DFT results

We ran PET-OMAD-S (machine-learned potential) on ZnBe$_{3}$Se$_{4}$ [P$\bar{4}$3m] and found that its polycrystalline shear modulus in the Voigt-Reuss-Hill approximation is 43.67 GPa, its Young's modulus (Voigt–Reuss–Hill average) is 109.0 GPa, its highest Gamma-point phonon wavenumber of the calculated cell is 553.0 cm^-1, its ΔH$_{mix}$ relative to ZnSe (F$\bar{4}$3m) and BeSe (F$\bar{4}$3m) is 20.75 meV atom⁻¹, its isotropic Poisson ratio (VRH) is 0.248 and its polycrystalline longitudinal sound velocity is 5.289 km s⁻¹.